First-principles data

* Pm-3m SrTiO3(100) on F-43m InP(100): r2SCAN+rVV10 work of interfacial separation 0.75 J m-2, shortest film–substrate distance 2.07 Å, dipole-induced potential shift at the interface -1.66 eV
* potassium bismuth oxide (KBiO2) (C2/c, #15): r2SCAN meta-GGA RMS atomic displacement (O, a axis, 298 K) 0.113 Å, r.m.s. amplitude of vibration of oxygen parallel to the b axis at 298 K 0.150 Å, square root of the c-axis mean-square displacement (MSD) of O at 298 K 0.107 Å
* Ni-Pd-Pt compound Ni2Pd5Pt2 (C2/m, #12): r2SCAN with spin–orbit coupling Ni orbital magnetic moment (spin quantization axis along [1 0 0.45]) 0.070 μB, Pt orbital magnetic moment (spin quantization axis along [1 0 0.45]) 0.131 μB, Ni orbital moment for magnetization along the b axis 0.054 μB
* La6Rh2IrTe3 (C2/m): r2SCAN+rVV10 electric field gradient (EFG) Vzz at iridium nuclei -11.4 ×10²¹ V/m², EFG asymmetry (Ir) 0.08, magnitude of e²qQ/h at the Ir site 225 MHz, frequency of the uppermost Ir NQR line 113 MHz
* Cs3GdV2O8 (P-3m1): r2SCAN with spin–orbit coupling μ_orb of Gd (spins ∥ c) 0.016 μB, orbital contribution to the Gd magnetic moment with spins oriented along the a axis 0.016 μB
* Ba1.5Sr1.5GeO (Pnma, #62), random-alloy phase: HSE06 hybrid DFT computed band-gap energy 0.60 eV
* Mo-Ir-Pt compound MoIrPt (Imm2, #44): r2SCAN meta-GGA EFG asymmetry (Mo) 0.33, electric field gradient (EFG) Vzz at iridium nuclei 6.70 ×10²¹ V/m², EFG asymmetry (Ir) 0.31
* Fd-3m Ge(110) on Pnma GdScO3(001): r2SCAN+rVV10 dipole-induced potential shift at the interface 1.64 eV
* V-Fe-Ir compound VFe14Ir (Cmmm, #65): r2SCAN with spin–orbit coupling magnetocrystalline anisotropy coefficient 0.50 MJ/m³, magnetocrystalline energy 0.040 meV per magnetic atom, anisotropy field Ba 0.59 T, magnetic hardness parameter √(K/(μ₀M_s²)) 0.37, theoretical limit of the magnetic energy product (BH)_max 721 kJ/m³
* strontium zirconium selenide (SrZrSe3) (Pnma, #62): HSE06 with spin–orbit coupling intrinsic carrier concentration ni at room temperature 1.4e+13 cm⁻³
* LuP3O9 (Cc), at 300 K: r2SCAN meta-GGA ω at 50% κph accumulation (100 nm grains) 46 cm-1, ω at 90% κph accumulation (100 nm grains) 427 cm-1
* Sc5Ni2Ir (I4/mcm), 193Ir Mössbauer spectrum: r2SCAN meta-GGA Ir quadrupole splitting -2.38 mm/s, electric field gradient (EFG) Vzz at iridium nuclei -15.4 ×10²¹ V/m², EFG asymmetry (Ir) 0.00
* Sr5MnFe4O10 (Fmmm): r2SCAN meta-GGA spin wave (SW) bandwidth WSW 82 meV
* PbTiO4 (I41md), electrons: HSE06 with spin–orbit coupling maximum PF/τ at room temperature 5.7 ×10¹⁰ W/(m K² s), maximum PF/τ at 600 K 19 ×10¹⁰ W/(m K² s), maximum PF/τ at 900 K 38 ×10¹⁰ W/(m K² s)
* BiFeO (P2/c): r2SCAN+rVV10 DOS at EF 0.27 per eV per atom, unenhanced Sommerfeld coefficient γ 1.92 mJ/(mol K²)
* Rh-Ir-Pt compound Rh5Ir4Pt (P4/mmm, #123): r2SCAN meta-GGA electric field gradient (EFG) Vzz at platinum nuclei 2.10 ×10²¹ V/m², EFG asymmetry (Pt) 0.00